Simulation summary

reaction intermediate for Ga–P bond cleavage by OH⁻ in the GaP cluster model Ga(OH)2(H2O)-PH2 in aqueous solution, 1 further explicit water, etchant at 1 mol/L, hydrolysis; at this point: with the bond broken and no new group other than water on the metal; ωB97M-V/SMD//B3LYP-D4; intrinsic atomic orbital charge on the central Ga 1.38 e; intrinsic atomic orbital charge on the leaving P -0.64 e